When AgAl7 in Pmmm is calculated with GAM, the density of states within about 0.2 eV of the Fermi level is 0.408 states/eV per atom.
We ran WC on Ag5Al3 in P4/mmm and found that its density of states within about 0.2 eV of the Fermi level is 0.278 states/eV per atom.
We ran r2SCAN+rVV10 on NbRu3 in P63/mmc and found that its density of states within about 0.2 eV of the Fermi level is 1.287 states/eV per atom.
We ran DFT-PBEsol on Ag₂Au₂CaBa in P3̄m1, trigonal (under 2 GPa pressure) and found that its density of states within about 0.2 eV of the Fermi level is 0.300 states/eV per atom.
When NiV₂ in Fmmm, orthorhombic (+2% isotropic strain within the (010) plane) is calculated with DFT-HSE06, the density of states within about 0.2 eV of the Fermi level is 0.724 states/eV per atom, the mean Fermi velocity is 4.369 10⁵ m/s, the energy relative to the unstrained cell is 9.392 meV/atom and the mean in-plane stress, positive in tension is 5.823 GPa.
We ran DFT-HSE06 on VNbHf₂N₂ in Pm, monoclinic and found that its density of states within about 0.2 eV of the Fermi level is 0.253 states/eV per atom.
We ran DFT-r2SCAN on ordered HfSe₁.₅Te₀.₅ in P3m1, trigonal ([11̄00] axis strained by -2.25%, remaining dimensions unchanged) and found that its density of states within about 0.2 eV of the Fermi level is 0.156 states/eV per atom.
We ran DFT-PBEsol on NbMo in Imma and found that its density of states within about 0.2 eV of the Fermi level is 0.592 states/eV per atom, its mean Fermi velocity is 6.902 10⁵ m/s, its shear modulus (Hill average) is 86.66 GPa, its Young's modulus (Hill average) is 231.1 GPa, its Drude plasma energy (mean over directions) is 7.555 eV and its resistivity times mean free path, ρλ (mean over directions) is 7.094 10⁻¹⁶ Ω m².
We ran LDA (VWN) on Ca3MgCu2 in P4/mmm (+1% biaxial strain in the (100) plane) and found that its density of states within about 0.2 eV of the Fermi level is 0.847 states/eV per atom.
When In2BNAs2 in Cm (on the lattice of In2BNP2) is calculated with DFT-r2SCAN, the density of states within about 0.2 eV of the Fermi level is 0.060 states/eV per atom.
When FeReB₂ in Amm2, orthorhombic (at the lattice parameters of MnFeB₂) is calculated with optB88-vdW, the density of states within about 0.2 eV of the Fermi level is 0.699 states/eV per atom, the mean Fermi velocity is 3.000 10⁵ m/s, the spin polarisation near the Fermi level is -38.45 % and the largest spin moment on one atom is 1.155 μB.
When AlPt₄Ti in Cmmm, orthorhombic (+2% isotropic strain within the (001) plane) is calculated with DFT-r2SCAN, the density of states within about 0.2 eV of the Fermi level is 0.401 states/eV per atom, the energy relative to the unstrained cell is 6.522 meV/atom and the mean in-plane stress, positive in tension is 3.319 GPa.
When Ni₂Ta in Fd3̄m, cubic is calculated with DFT (LDA), the density of states within about 0.2 eV of the Fermi level is 1.391 states/eV per atom.
When Al₂ZnCoY in I4mm, tetragonal is calculated with HSE12s, the density of states within about 0.2 eV of the Fermi level is 0.525 states/eV per atom.
We ran DFT-HSE06 on WC-type ruthenium monoboride and found that its density of states within about 0.2 eV of the Fermi level is 0.200 states/eV per atom and its mean Fermi velocity is 8.819 10⁵ m/s.
When SiC in P-4m2 is calculated with optPBE-vdW, the density of states within about 0.2 eV of the Fermi level is 0.265 states/eV per atom.
We ran r2SCAN+SOC on Mo₄NbSi in Amm2, orthorhombic and found that its density of states within about 0.2 eV of the Fermi level is 0.782 states/eV per atom.
When In₃Te₄ in R3̄m, rhombohedral (+0.5% isotropic strain within the (0001) plane) is calculated with HSE06+D3(BJ), the density of states within about 0.2 eV of the Fermi level is 0.175 states/eV per atom, the energy relative to the unstrained cell is 0.402 meV/atom and the mean in-plane stress, positive in tension is 0.454 GPa.
When LiIr₂Zr in P4/mmm, tetragonal (at the lattice parameters of ZrIr₂Zn) is calculated with DFT-HSE06, the density of states within about 0.2 eV of the Fermi level is 0.455 states/eV per atom.
When V₂WB₆ in P6/mmm, hexagonal is calculated with rMGGAC (remark: doubtful: the run may have ended in a false, metastable or unconverged electronic or spin state), the density of states within about 0.2 eV of the Fermi level is 0.479 states/eV per atom.
When AgNb₅ in Cmmm, orthorhombic (-3% uniaxial strain parallel to [100]) is calculated with r2SCAN+D3(BJ), the density of states within about 0.2 eV of the Fermi level is 0.936 states/eV per atom, the energy relative to the unstrained cell is 7.711 meV/atom and the uniaxial stress, positive in tension is -4.784 GPa.
When Fe5Al4Si in P4/mmm (+1.5% biaxial strain in the (110) plane) is calculated with optB86b-vdW, the density of states within about 0.2 eV of the Fermi level is 1.056 states/eV per atom, the spin polarisation near the Fermi level is -57.14 % and the largest spin moment on one atom is 0.762 μB.
We ran SCAN on AlFe₂Si in P4/mmm, tetragonal (-3.6% (100) biaxial strain, out-of-plane dimension fixed) and found that its density of states within about 0.2 eV of the Fermi level is 0.680 states/eV per atom, its mean Fermi velocity is 3.253 10⁵ m/s, its energy relative to the unstrained cell is 60.10 meV/atom and its mean in-plane stress, positive in tension is -26.61 GPa.
When Rh₂NbMo₅ in P4̄m2, tetragonal is calculated with DFT (LDA), the density of states within about 0.2 eV of the Fermi level is 1.281 states/eV per atom.
When ordered Sn₀.₅Ge₀.₅ in P6̄m2, hexagonal is calculated with optPBE-vdW, the density of states within about 0.2 eV of the Fermi level is 0.054 states/eV per atom.
When Ni₂TiP₂ in I4/mmm, tetragonal is calculated with DFT (LDA), the density of states within about 0.2 eV of the Fermi level is 0.401 states/eV per atom.
We ran r2SCAN+SOC on HgLaSi in I4₁md, tetragonal and found that its density of states within about 0.2 eV of the Fermi level is 0.526 states/eV per atom.
When Sc₂C (discandium carbide) in I4₁/amd, tetragonal is calculated with r2SCAN-L, the density of states within about 0.2 eV of the Fermi level is 0.521 states/eV per atom.
We ran WC on MoHfC₂ in P6₃/mmc, hexagonal and found that its density of states within about 0.2 eV of the Fermi level is 0.032 states/eV per atom.
We ran WC on ZnZrTa in Cmme and found that its density of states within about 0.2 eV of the Fermi level is 0.884 states/eV per atom.
When TiAuGa2 in P4/mmm (on the lattice of TiAuAl2) is calculated with BLYP, the density of states within about 0.2 eV of the Fermi level is 0.507 states/eV per atom and the mean Fermi velocity is 4.526 10⁵ m/s.
When NbHf in Cmmm, orthorhombic is calculated with N12-SX, the density of states within about 0.2 eV of the Fermi level is 1.181 states/eV per atom and the mean Fermi velocity is 5.284 10⁵ m/s.